Calculated properties

The band of the antisymmetric deformation of CH3 bonded to Si (4 modes per cell) at the reacting site after the step O-H* + SiMe3(NC4H8) → O-SiMe2(NC4H8)* + CH4 on α-cristobalite SiO2(101) surface with 4.9 single silanol groups per nm² (cell area 1.6 nm²) was studied in r2SCAN+rVV10 (remark: such values missed their lab check in r2SCAN+rVV10; the product may have lower forms), where its intensity-weighted centroid of the harmonic frequencies equals 1447 cm^-1 and its harmonic wavenumber with deuterium substituted for hydrogen equals 1044 cm^-1.